BSi2P (I-42d), (110) surface, 15.8 Å film by vdW-DF3-opt2 (remark: doubtful: it includes the strain energy of another functional's geometry) → surface energy γ 1.99 J/m2
WRuCu2Al6 (C2), Au_Cu (14-fold site), 1 in 6 by PBEsol → electronic density of states near the Fermi level (within about 0.4 eV) 0.462 states/eV per atom
Al2Si2P3Br3 (P31m) by LDA (remark: doubtful: it includes the strain energy of another functional's geometry) → E_f -0.45 eV/atom
Ti3Mn8Ga (P3m1) by r2SCAN+rVV10+SOC → electronic density of states near the Fermi level (within about 0.4 eV) 1.034 states/eV per atom
alpha-SnSe (Pnma), sheet, 1 layer by MS2 → conduction-band effective mass 0.17 m₀
Pd5AgAu2 (Cmmm) by EAM (force field) → aggregate shear-wave velocity VS 1.697 km/s, Debye temperature from elastic wave velocities 229.2 K
U2AsN2 (P-3m1) by PBEsol → volume 16.4 Å³ per atom
L12 TiAl3 (Pm-3m) by optPBE-vdW → electronic density of states near the Fermi level (within about 0.4 eV) 0.562 states/eV per atom
IrPtSn4 (P4/mmm), (101) surface, 3.7 Å film by r2SCAN (remark: doubtful) → electronic density of states near the Fermi level (within about 0.2 eV) 0.619 states/eV per atom
Ti4NiGaN2 (P-6m2) by PET-OMat-S (machine-learned potential) (remark: without LO-TO splitting) → maximum zone-center phonon frequency (no LO-TO splitting) 585 cm^-1
Ca2Ni3GaGe4 (P-4m2), Ni_Ge^{×} (site 2 of 3), 30-atom cell, from the pure elements by PBEsol → defect formation energy 0.90 eV
Ga3Al2As3Sb2 (Imm2), As_i^{×}, 30-atom cell by r2SCAN (remark: doubtful) → net μ_spin per cell 0.429 Bohr magnetons, maximum local spin moment 0.067 Bohr magnetons
La2BiTe (I4_1/amd), (001)-oriented surface, 9.7 Å film by r2SCAN (remark: doubtful) → electron work function 3.02 eV
Li2Cd2Ag (P4/m) by r2SCAN → E_f -0.20 eV/atom
LaIr2PdAl4 (R-3m) by HSE06 → electronic density of states near the Fermi level (within about 0.4 eV) 0.304 states/eV per atom
KLi6BiO6 (R-3m), neutral O vacancy, 28-atom cell, from the pure elements by HSE06 (remark: doubtful: it includes the strain energy of another functional's geometry) → defect formation energy 3.30 eV
BaCdAsF (P4/nmm), (100) surface, 6.6 Å film by HSE06 → electron affinity (EA) 2.69 eV
Nb2O5 (P-1), Ni_Nb, 1 in 8 by r2SCAN → net μ_spin per cell 3 Bohr magnetons, maximum local spin moment 1.164 Bohr magnetons
MoSi2-type Au2Al, Pt_Al, 1 in 9 by v2-sregTM → electronic density of states near the Fermi level (within about 0.4 eV) 0.278 states/eV per atom
W2SSe3 (Imm2), I_Se (site 2 of 3), 16.7% I by HSE06+D3(BJ) → calculated largest eigenvalue gap in the neighborhood of the Fermi level 0.783 eV, calculated energy of the lowest unoccupied state relative to the highest occupied state 0.000 eV
Au12CuIn3 (Amm2), V_In^{×} (site 2 of 2), 32-atom cell, from the pure elements by PET-OMAD-S (machine-learned potential) → defect formation energy 1.16 eV
BaAg2SnS2Se2 (C2), (100)-oriented surface, 8.2 Å film by r2SCAN+SOC (remark: doubtful: it includes the strain energy of another functional's geometry) → surface energy γ 0.29 J/m2
tetragonal AgInSe2, (110)-oriented surface, 6.4 Å film by LDA → E_vac − E_VBM 5.81 eV
CsNaMgO2 (C2/c) by MACE-MPA-0 (machine-learned potential) → lowest optical phonon frequency at Γ (imaginary shown as negative) 53.25 cm^-1